{"formula": "hexagonal EuAg₅", "sg": "No. 191", "xc": "DFT (PBEsol)", "current-weighted carrier mean free path ℓ (300 K) [nm]": 14, "current spin polarization (majority spin positive) [%]": -23}
{"formula": "Fe3Al", "sg": "Fm-3m", "xc": "DFT (PBEsol)", "current-weighted carrier mean free path ℓ (300 K) [nm]": 10, "current spin polarization (majority spin positive) [%]": 51}
{"formula": "tetragonal ScFe₄Ga₄Al₄", "sg": "No. 139", "xc": "DFT (PBEsol)", "current-weighted carrier mean free path ℓ (300 K) [nm]": 9.3, "current spin polarization (majority spin positive) [%]": 31}
{"formula": "cubic FeNi₇", "sg": "No. 225", "xc": "DFT (PBEsol)", "current-weighted carrier mean free path ℓ (300 K) [nm]": 66, "current spin polarization (majority spin positive) [%]": 87}
{"formula": "Gd2B3C2", "sg": "Cmmm", "xc": "DFT (PBEsol)", "current-weighted carrier mean free path ℓ (300 K) [nm]": 6.2, "absolute value of the transport spin polarization [%]": 0.0}
{"formula": "Mn5Ge3", "sg": "P63/mcm", "xc": "DFT (PBEsol)", "current-weighted carrier mean free path ℓ (300 K) [nm]": 4.0, "current spin polarization (majority spin positive) [%]": 71}
{"formula": "tetragonal CoPd₂Pt₅", "sg": "No. 139", "xc": "DFT (PBEsol)", "current-weighted carrier mean free path ℓ (300 K) [nm]": 3.5, "absolute value of the transport spin polarization [%]": 0.0}
{"formula": "full-Heusler Co₂MnSi", "xc": "DFT (PBEsol)", "current-weighted carrier mean free path ℓ (300 K) [nm]": 13, "current spin polarization (majority spin positive) [%]": 100}
{"formula": "orthorhombic MoMn₂B₄", "sg": "No. 71", "xc": "DFT (PBEsol)", "current-weighted carrier mean free path ℓ (300 K) [nm]": 15, "current spin polarization (majority spin positive) [%]": 33}
{"formula": "tetragonal Fe₈Pt", "sg": "No. 139", "xc": "DFT (PBEsol)", "current-weighted carrier mean free path ℓ (300 K) [nm]": 13, "current spin polarization (majority spin positive) [%]": 73}
{"formula": "hexagonal Mn₃SnGe₂", "sg": "No. 191", "xc": "DFT (PBEsol)", "current-weighted carrier mean free path ℓ (300 K) [nm]": 3.9, "absolute value of the transport spin polarization [%]": 0.0}
{"formula": "eta-manganese(II) nitride", "sg": "No. 139", "xc": "DFT (PBEsol)", "current-weighted carrier mean free path ℓ (300 K) [nm]": 2.3, "absolute value of the transport spin polarization [%]": 0.0}